Calculated properties

According to HSE06, Mg2LaY2 [No. 63] has an average DOS within approximately ±0.2 eV of the Fermi level of 1.015 states/eV per atom.

At the r²SCAN level, the V_Sn⁰ defect (site 2 of 2) in ordered Cd1.5Zn0.5SnO4 [No. 6] (28-atom supercell, referenced to the pure elements) shows an E_form of 11.34 eV.

At the r²SCAN level, the (101) surface of BaMg2Bi2 [I4/mmm] (13.2 Å film) shows a surface energy per unit area of 0.51 J m⁻².

At the r²SCAN level, the Cd_In defect in Sc3In2Te6 [No. 12] (site fraction 1/6) shows an average DOS within approximately ±0.4 eV of the Fermi level of 0.216 states/eV per atom.

According to PBEsol, the (101) surface plane of V5GaGe2 [No. 140] (8.5 Å thick) has an average DOS within approximately ±0.2 eV of the Fermi level of 0.879 states/eV per atom.

According to r²SCAN, the Mo_Ru defect (site 2 of 3) in Ru5NiAl6 [No. 123] (site fraction 1/20) has a lattice constant a of 2.995 Å, a c-axis length of 17.59 Å, an average distance from the dopant site to its 8 nearest neighbors of 2.680 Å and a change in average atomic volume of 0.847 %.

According to HSE06, HgSnS [No. 156] has a calculated band gap E_g of 0.39 eV.

According to HSE06, the La_Ga⁰ defect in LaIr2Ga2 [No. 139] (25-atom supercell, referenced to the pure elements) (remark: doubtful: it includes the strain energy of another functional's geometry) has an E_form of 2.31 eV.

At the r²SCAN level, the Nb_Ba defect in cubic BaSnO3 (site fraction 1/8) (remark: doubtful) shows a net spin magnetization integrated over the cell of 1.754 μB and a largest local magnetic moment (spin contribution) of 0.953 μB.

At the PBEsol level, InGeTe3 [No. 11] shows a V/N of 29.9 Å^3/atom.

At the PBEsol level, Y3Fe4Ga4 [No. 217] (remark: without LO-TO splitting) shows a highest-frequency Γ mode without LO–TO splitting of 381 cm-1.

According to PBEsol, BiSbV2O8 [No. 82] (remark: doubtful: the cell and its end members may not have kept one structure) has a ΔE_mix vs. I41/a BiVO4 and I41/a SbVO4 of 2.267 meV atom⁻¹.

At the LDA level, ordered GaSe0.625S0.375 [No. 156] shows a calculated largest spacing between adjacent energy levels near the Fermi level of 0.879 eV and a calculated energy separation between the highest filled and lowest empty states of 0.879 eV.

At the mTASK level, the (001) surface plane of B1 PuSb (12.3 Å thick) shows a magnetization M of 2.52 Bohr magnetons per atom.

At the BEEF-vdW level, cubic ZrC shows an average DOS within approximately ±0.4 eV of the Fermi level of 0.157 states/eV per atom.

At the PBEsol level, the V_O⁰ defect (site 2 of 4) in LiScAs2O7 [No. 5] (33-atom supercell, referenced to the pure elements) shows an E_form of 2.17 eV.

At the TASK level, the Nb_Te defect in Sc2MnTeO8 [No. 65] (site fraction 1/4) shows a calculated largest spacing between adjacent energy levels near the Fermi level of 0.645 eV and a calculated energy separation between the highest filled and lowest empty states of 0.000 eV.

According to vdW-DF-cx, ordered ZrSe0.5Te0.25S1.25 [No. 8] has a directionally averaged hole effective mass (harmonic mean) of 0.353 m_0.

According to HSE06, the (100) surface plane of Cu5Ge [No. 65] (7.3 Å thick) has a calculated band gap E_g of 0.00 eV.

According to PET-OMat-S (machine-learned potential), Zr3TiFe2As3 [No. 38] has a K_0 of 140 GPa.

According to r²SCAN, the Br_Se defect (6-fold site) in Nb6SnSe8 [No. 147] (site fraction 1/16) has a ΔE_sub of 1.09 eV.

According to r²SCAN+D3(BJ), the Ag_Hf defect in cotunnite HfO2 (site fraction 1/8) has a net spin magnetization integrated over the cell of 1 μB and a largest local magnetic moment (spin contribution) of 0.272 μB.

At the HSE06 level, Zn substituting for Ga in GaNbO4 [I-4] (1 in 4) shows a calculated largest spacing between adjacent energy levels near the Fermi level of 5.929 eV, a calculated energy separation between the highest filled and lowest empty states of 0.334 eV, a net spin magnetization integrated over the cell of 1 μB and a largest local magnetic moment (spin contribution) of 0.154 μB.

At the r²SCAN level, the (010) surface of ScGaN2 [Cm] (8.4 Å film) shows a conduction band minimum below the vacuum level of 2.29 eV.